Calculated properties

| compound | symmetry | case | measured | theory | remark | surface energy [J/m²] |
|---|---|---|---|---|---|---|
| SrSnSe2 | R-3m | (11-20) face, 4.4 Å thick film | - | PBEsol | doubtful: it includes the strain energy of another functional's geometry | 0.37 |
| PdInSn | P3m1 | (11-20) face, 3.4 Å thick film | - | revPBE | doubtful: it includes the strain energy of another functional's geometry | 0.57 |
| Pd5Cu2 | C2/m | (100) surface, 16.4 Å film | - | PET-OMat-S (machine-learned potential) | - | 1.52 |
| Al3InN4 | Cm | (010) surface, 8.0 Å film | - | PBEsol | - | 1.94 |
| TaPt3 | Pmmn | (100) face, 6.8 Å thick film | - | PBEsol | - | 2.12 |
| HfNbO4 | I-4m2 | (100) face, 7.9 Å thick film | - | PET-OMAD-S (machine-learned potential) | - | 0.93 |
| SiGeO4 | P21 | (100) face, 4.4 Å thick film | - | r²SCAN+D3(BJ) | doubtful: it includes the strain energy of another functional's geometry | 0.59 |
| Ti4Al2CN | P-3m1 | (10-10) face, 5.3 Å thick film | - | MACE-MPA-0 (machine-learned potential) | - | 2.42 |
| Ga2Al3P2As3 | Imm2 | (100) face, 4.0 Å thick film | - | PBEsol | doubtful: it includes the strain energy of another functional's geometry | 0.68 |
| wurtzite CdTe | P63mc | (11-20) face, 11.7 Å thick film | - | PBE+D3 | doubtful: it includes the strain energy of another functional's geometry | 0.30 |
| TaW2 | Fmmm | (010) face, 6.9 Å thick film | - | PBE | - | 3.08 |
| Al3Ni2 | R-3m | (10-11) face, 9.5 Å thick film | - | PET-OMat-S (machine-learned potential) | - | 1.35 |
| KYS2 | R-3m | (11-20) surface, 6.1 Å film | - | PET-OMAD-S (machine-learned potential) | - | 0.82 |
| rutile (TiO2) | - | (100) face, 6.9 Å thick film | TiO2 (rutile, P42/mnm): mean surface energy = 2.2 J/m² (calorimetry) | r2SCAN | - | 1.07 |
| RuCoZnGe | F-43m | (110) face, 4.1 Å thick film | - | PBE | doubtful: it includes the strain energy of another functional's geometry | 1.72 |
| fluorite-type NiSi2 | - | (111) face, 6.3 Å thick film | - | LDA (VWN) | doubtful: it includes the strain energy of another functional's geometry | 1.31 |
| AgS | C2/c | (010) face, 6.4 Å thick film | - | PW91 | - | 0.76 |
| orthorhombic NiGe | Pnma | (010) face, 5.2 Å thick film | - | r2SCAN | - | 1.56 |
| MgSnBi2 | R3m | (11-20) face, 7.3 Å thick film | - | PBE | - | 0.31 |
| TiSi | Cmmm | (100) face, 7.2 Å thick film | - | r2SCAN | - | 1.62 |
| CdHg2S3 | P3m1 | (11-20) face, 8.3 Å thick film | - | LDA | doubtful: it includes the strain energy of another functional's geometry | 0.40 |
| IrAl3 | C2/m | (010) face, 4.4 Å thick film | - | SevenNet-l3i5 (machine-learned potential) | - | 1.75 |
| marcasite-type RuSb2 | - | (010) face, 10.0 Å thick film | - | PET-MAD-S 1.6 (machine-learned potential) | - | 1.25 |
| W5Mo2 | Fmmm | (100) face, 7.9 Å thick film | - | r2SCAN | - | 4.05 |
| YNbO4 | Imm2 | (010) face, 13.2 Å thick film | - | r2SCAN | - | 0.79 |
| NbW | Cmme | (010) face, 6.9 Å thick film | - | SevenNet-l3i5 (machine-learned potential) | - | 2.77 |
| 4H-ZnS | - | (11-20) face, 3.8 Å thick film | - | SevenNet-l3i5 (machine-learned potential) | - | 0.33 |
| Ta2O5 | Pmmn | (010) face, 19.7 Å thick film | - | LDA | doubtful: it includes the strain energy of another functional's geometry | 1.06 |
| monoclinic In2Ge2O7 | - | (110) face, 16.0 Å thick film | - | PBEsol+D3 | - | 1.19 |
| NaAgO | F-43m | (110) face, 9.9 Å thick film | - | PBE | doubtful: it includes the strain energy of another functional's geometry | 0.15 |
| GeSiN2O | P21 | (001) surface, 9.6 Å film | - | r2SCAN | doubtful: it includes the strain energy of another functional's geometry | 1.71 |
| InBi | F-43m | (110) face, 11.9 Å thick film | - | PBEsol | - | 0.33 |